At the r²SCAN level, Bi substituting for Sb in Ni3Sb in Pm-3n (1 in 8) shows a ΔE_sub of 1.2 eV.
According to r²SCAN, the neutral oxygen vacancy (VO) (next to 1 In, 1 Mo and 1 Sb) in In₂MoO₈Sb in Cmmm (24-atom cell) (remark: not the ground state; doubtful) has a mean outward NN displacement Δr around the defect of 0.011 Å and a maximum change in position of a host atom of 0.383 Å.
At the GGA-PBEsol level, B₂LuO₆Sc in R3̄ shows a mean high-frequency relative permittivity of 3.724, a n∞ (orientational average) of 1.930 and an optical anisotropy Δn (ne − no) of -0.096.
At the HSE level, the Br₆CdCsSc (112̄0) surface in P312 (10.5 Å film) shows a theoretical minimum direct band gap of 4.197 eV.
At the r²SCAN level, ordered Sc₀.₅In₀.₅N in P1 shows a lattice constant a of 3.555 Å, a b of 5.507 Å and a c-axis lattice parameter of 9.372 Å.
According to vdW-DF2, the K₂NaNbO₄ (100) surface in I4̄ (11.4 Å film) has a valence band maximum below the vacuum level of 4.9 eV.
At the r²SCAN level, the neutral platinum vacancy (VPt) (next to 4 Ni and 8 Pt) in CrNiPt₆ in P4/mmm (32-atom cell) (remark: doubtful: two programs disagree under PBEsol) shows a net spin magnetic moment per cell of 18.21 μ_B.
According to r²SCAN, the InZr₂ (001) surface in C2/m (6.9 Å film) has a density of states within about 0.2 eV of the Fermi energy of 0.860 states/eV per atom.
According to r²SCAN, C₂Co₆GaMg in Fm3̄m has a density of states within about 0.4 eV of the Fermi energy of 0.621 states/eV per atom, a spin polarization near the Fermi level of -16.62 % and a highest spin magnetic moment among all atomic sites of 1.033 μ_B.
According to r²SCAN, the neutral strontium vacancy (VSr) in NiSiSr in P4/nmm (24-atom cell, from the pure elements) has a ΔEf of 2.6 eV.
According to r²SCAN, YZrBi in I4/mmm has a density of states within about 0.4 eV of the Fermi energy of 0.926 states/eV per atom.
At the HSE level, the Ag₃In₆Sr₂ (101̄0) surface in P6̄2m (7.3 Å film) (remark: doubtful: it includes the strain energy of another functional's geometry) shows a surface energy of 0.7 J/m^2.
At the r²SCAN level, Ca₂P₂Sr in P3̄m1 shows a shear modulus (VRH average) of 25.16 GPa, an isotropic Young's modulus in the Voigt–Reuss–Hill (VRH) scheme of 63.37 GPa, a c11 of 81.20 GPa, a c12 of 35.41 GPa, a c13 of 29.64 GPa and a c33 of 53.46 GPa.
At the optB86b-vdW level, a (001) film of GeTe2 (about 12 Å thick) shows a conduction band minimum below the vacuum level of 5.0 eV.
According to r²SCAN, the Ir₅Ti₆ (010) surface in Cmmm (19.0 Å film) has a theoretical band-gap energy of 0.0 eV.
At the HSE level, the (11-20) surface of Zr4Sn2CN in P-3m1 (5.0 Å film) shows a theoretical band-gap energy of 0.0 eV.